crystal, system, functional, remark, transition level above valence band of bixbyite In2O3 (+3/+2) [eV], transition level above valence band of bixbyite In2O3 (+3/0) [eV], transition level above valence band of bixbyite In2O3 (+2/0) [eV]
amorphous Al2O3/bixbyite In2O3(001) interface with one nearby O atom replaced by N, located in bixbyite-type In2O3 at a distance of 0.1 Å from interface 1, TASK, one site in one model; includes a wider rearrangement of the stack; the same calculation in HSE06 missed its lab check, 0.93, 0.73, 0.64